DFT results

1. strontium-doped Hf0.25Zr0.75O2, monoclinic P21/c polymorph, 3.12% cation-site substitution, 1.56% of O sites vacant as compensation, no applied stress, one SQS realization with cell contents Zr24Hf7SrO63: r²SCAN average clamped static dielectric constant 19.7, smallest principal static relative permittivity, strain-clamped 16.4, intermediate principal low-frequency dielectric constant at constant strain, ionic plus electronic 20.7, largest principal static dielectric constant at fixed strain 22.0
2. InGaZnO4 in a low-density amorphous state at 4.75 g/cm³, mean spectrum of 32 random O atoms, without defects, with a broadening of 1 eV, energy calibration based on the measured peak position of ZnO: r²SCAN with half a core hole (remark: not checked against measurements; a learned potential made the glass) O K-edge peak absorption cross section (single peak) 0.95 Mb
3. amorphous In-Ga-Zn oxide (In:Ga:Zn = 1:1:2), O atom (bonded to 2 In and 1 Ga; 3.26 Å from the defect) at an O vacancy holding two H (charge +2; as one H on metal and a hydroxyl; the missing O was bonded to 1 In, 1 Ga and 2 Zn; nearest metals In at 2.0 Å, Zn at 2.2 Å, Zn at 2.4 Å, Ga at 2.6 Å and Zn at 3.5 Å): HSE06 on r²SCAN geometries (remark: such values missed their lab check; a learned potential made the glass; includes a lasting rearrangement of the glass; the sign means little, as η is near 1) C_Q (e²qQ/h) of ¹⁷O 3.77 MHz
4. CH3CH(CH3)OH on Mo(110) precovered with 1.7 ethylbenzene molecules per nm², 1.75 nm² cell, PhEt: ethylbenzene: optB88-vdW//rev-vdW-DF2 (remark: the same calculation in rev-vdW-DF2 missed its lab check on clean surfaces; the search may have missed a lower arrangement of the layer; the clean surface's cell may differ in width) change in E_ads with respect to the pristine surface (positive = less strongly bound) 0.14 eV